DFT results

WC gives NaPSeTe in R3m (remark: doubtful) a m_h* (harmonic average over directions) of 0.725 m_0.

rev-vdW-DF2 gives cobalt chloride in P-3m1 (in the unit cell of CoBr2) a Voigt–Reuss–Hill shear modulus of 5.62 GPa, a modulus of elasticity (Hill average) of 13.21 GPa, an elastic constant C11 of 43.75 GPa, an elastic constant C12 of 16.80 GPa, an elastic constant C13 of -2.18 GPa and an elastic constant C33 of 1.24 GPa.

GFN1-xTB (tight binding) predicts that hafnium titanium vanadium nitride (HfTi2V2N5) in R-3m (under uniaxial strain of +0.8% in the [0001] direction) (remark: doubtful: it relaxed to a cell whose proportions differ from the given one's by over 8%) has a cell volume per atom of 9 Å³ per atom.

LDA predicts that paramelaconite (Cu4O3) (ε_biax = +3.6% in the (001) plane) has a net magnetization of 0.1 Bohr magnetons per atom.

PBEsol predicts that Ga2PAs in P-4m2 (remark: doubtful) has a mean clamped-ion dielectric constant of 12.08 and a static refractive index n(0) averaged over directions of 3.475.

PBEsol predicts that Ge3Si3N8 in R3 (remark: doubtful) has a m_h* (harmonic average over directions) of 1.461 m_0.

Experiment gives SiC (cubic, F-43m) a smallest direct gap of 6.0 eV (300 K). LDA predicts that 4H-SiC in P63mc (started as P63mc) has a calculated minimum direct energy gap of 3.307 eV.

PBE+D3(BJ) predicts that titanium zirconium selenide (TiZrSe4) in P-6m2 (remark: doubtful) has an electronic density of states near the Fermi level (within about 0.2 eV) of 0.313 states/eV per atom.

PBEsol gives NiPd2In intermetallic in F-43m (at 4 GPa) an a-axis length of 6.133 Å, a theoretical density of 11.12 g/cm³, a nearest-neighbor distance averaged over all atoms of 2.656 Å, a min. Pd–1NN distance of 2.656 Å, a longest Pd bond length in the first coordination shell of 2.656 Å and a volumetric change of -2.179 %.

PBE predicts that niobium aluminum nitride (Nb3AlN4) in Pm-3m has a Poisson's ratio (Voigt–Reuss–Hill average) of 0.378.

PET-MAD-S 1.6 (machine-learned potential) predicts that Ga2AlSbAs2 in P3m1 (under biaxial strain of +3% in the (10-10) plane, other dimensions fixed) has a strain-induced change in total energy of 19.36 meV per atom and a mean biaxial stress (tension positive) of 3.926 GPa.

r²SCAN gives SiSn in Cm (+0.75% biaxial strain in the (001) plane) an a-axis length of 14.14 Å, a unit-cell parameter b of 4.242 Å, a unit-cell edge length c of 5.998 Å, a theoretical density of 4.488 g/cm³, a nearest-neighbor distance averaged over all atoms of 2.502 Å and a min. Si–1NN distance of 2.362 Å.

PBEsol0 predicts that sodium lanthanum titanate in P4/mmm has a calculated band-gap energy of 4.1 eV.

Measurements on Mg0.5Zn0.5O (alloy) find a band gap of 4.5 eV (film). HSE06+D4 gives magnesium zinc oxide (MgZnO2) in P3m1 (ε_biax = -0.8% in the (0001) plane) a calculated band-gap energy of 3.1 eV.

GW (G0W0@PBE) predicts that scandium aluminum nitride (ScAlN2) in P-6m2 (in the unit cell of InAlN2) has a calculated minimum direct energy gap of 2.603 eV.

rev-vdW-DF2 predicts that an isolated sheet of Ge4SSeTe2 has an electron affinity of 3.9 eV.